First-principles data

## (100) RaPo3 surface (P4/mbm, No. 127), 8.2 Å thin film
PET-MAD-S 1.6 (machine-learned potential) results
surface energy σ: 0.21 J/m²

## GaIn4P3Sb2 (Imm2, No. 44)
r2SCAN results
remark: doubtful: the gap is so narrow that the bands may be crossed or inverted
theoretical band gap: 0.14 eV

## La3Ti2N6 (I4/mmm), (101) surface, 7.7 Å film
r2SCAN results
workfunction: 4.07 eV

## (010) PdPtTeSe3 surface (Pc, No. 7), 18.0 Å thin film
HSE06 results
theoretical band gap: 0.00 eV